DFT results

formula  case  functional  d$_{min}$(Cu-Al) [angstrom]  d$_{min}$(Cu-Ni) [angstrom]  net atomic charge of the Cu solute from Bader analysis [e]  dilation normal to the GB plane relative to the clean GB [angstrom]
substitutional Cu on the Ni site at the Σ7(321)[$\bar{1}$11] symmetric tilt grain boundary in CsCl-type NiAl  solute concentration per unit boundary area: 3.26 nm⁻²  r2SCAN  2.42  2.58  -1.01  0.10